DFT results

| formula | symmetry | system | method | remark | result | lab value |
|---|---|---|---|---|---|---|
| (110)-oriented zinc blende AlAs surface | - | 4.1 Å thick | hybrid DFT (HSE06) | - | calculated smallest valence-to-conduction band gap at the same k-point 2.902 eV | bulk AlAs (zincblende, F-43m): smallest direct gap = 3.1 eV (low temperature) |
| CrOCl | Pmmn | sheet, 1 layer | rev-vdW-DF2 | - | cleaving energy 0.22 J/m^2 | - |
| Hf3ZrCN3 | Pmm2 | - | DFT (PBEsol) | - | N(E) within ~0.4 eV of E_F 0.287 states/eV per atom | - |
| orthorhombic Ni2Ge | - | - | DFT (PBEsol) | - | calculated E_g 0.00 eV | - |
| half-Heusler ZrCoBi | - | V_Bi (q = 0) center, 24 atoms per supercell | DFT (r2SCAN) | - | calculated maximum bandgap in the neighbourhood of the Fermi energy 0.417 eV; calculated energy gap between occupied and unoccupied states 0.000 eV | - |
| simple cubic Se | - | - | DFT (r2SCAN) | - | calculated E_g 0.00 eV | Se (grey selenium): band gap = 1.8 eV (300 K) |
| (100)-oriented RuCuAl4 surface | P21/m | 12.4 Å thick | DFT (PBEsol) | - | N(E) within ~0.2 eV of E_F 0.466 states/eV per atom | - |
| MgHgI4 | P21/m | two-dimensional structure, 2-layer stack | PBE+D3(BJ) | - | electron affinity 4.38 eV | - |
| (100)-oriented AuCd-type MoPt surface | - | 6.7 Å thick | WC | doubtful: it includes the strain energy of another functional's geometry | γ_surf 2.65 J/m^2 | - |
| (11-20)-oriented GaAl2AsSb2 surface | P3m1 | 4.3 Å thick | DFT (PBE) | - | γ_surf 0.42 J/m^2 | - |
| Ba2CuO2Br | R-3m | V_Ba (q = 0) center, relative to the pure elements, supercell of 24 atoms | DFT (PBEsol) | - | formation energy 6.46 eV | - |
| BiSb3Te6 | - | Br substituting for Te (site 1 of 6) in a sheet, 1 in 12 | DFT (PBE) | - | energy of substitution -0.12 eV | - |
| (10-10)-oriented PtPb surface | P63/mmc | 7.6 Å thick | DFT (PBE) | - | γ_surf 0.63 J/m^2 | - |
| Al5Ga3P7Sb | Cm | - | SevenNet-0 (machine-learned potential) | - | K_0 76 GPa | - |
| RbAlHf2SO5 | Pmmm | - | DFT (LDA) | doubtful: the cell and its end members may not have kept one structure | mixing energy relative to RbAlHf2O6 and RbAlHf2S6 in the P4/mmm structure 151.2 meV atom⁻¹ | - |
| SiSe2 | Ibam | V_Si (q = 0) center, 36-atom host supercell, Se-rich regime | BLYP+D3(BJ) | doubtful: it includes the strain energy of another functional's geometry | formation energy 2.23 eV | - |
| AuGaTe2 | P3m1 | - | DFT (LDA) | without LO-TO splitting | top zone-centre optical mode 210 1/cm | - |
| epsilon-FeSi | P213 | (001) surface, 6.6 Å film | DFT (r2SCAN) | doubtful | mean nearest-neighbour distance 2.285 Å; slab thickness d between the centres of the outermost atoms 5.153 Å; shortest interatomic distance 2.266 Å | - |
| (11-20)-oriented K4PtPd surface | R-3m | 8.0 Å thick | HSE06@PBE | - | electron affinity 2.25 eV | - |
| (110)-oriented alpha-WB surface | - | 5.5 Å thick | DFT (PBEsol) | - | γ_surf 2.94 J/m^2 | - |
| wurtzite AlSb | P63mc | (11-20) surface, 6.6 Å film | DFT (PBE) | - | mean nearest-neighbour distance 2.675 Å; slab thickness d between the centres of the outermost atoms 4.875 Å; shortest interatomic distance 2.654 Å | - |
| Cd2SeTe | R3m | neutral Se-on-Te antisite, under -1.2% of biaxial strain in the (0001) plane ({111} on the underlying cubic axes), 28-atom cell, from the pure elements | AM05 | doubtful: it includes the strain energy of another functional's geometry | formation energy -0.30 eV | - |
| (11-20)-oriented CdZnSe2 surface | P3m1 | 6.3 Å thick | PET-OMAD-S (machine-learned potential) | - | γ_surf 0.31 J/m^2 | - |
| Ga2SeS | P3m1 | - | PBE+D3(BJ) | - | unit cell dimension a 3.694 Å; unit-cell edge length c 15.62 Å; mass per unit volume 4.505 g/cm³; mean nearest-neighbour distance 2.418 Å; average interlayer distance d 7.811 Å | - |